Computed values

## MnFe₃Co₄ (#8), under biaxial strain of +0.8% in the (001) plane
GGA-PBEsol results
distance from iron to the furthest atom in its first coordination sphere: 2.456 Å
out-of-plane strain normal to (001): -0.601 %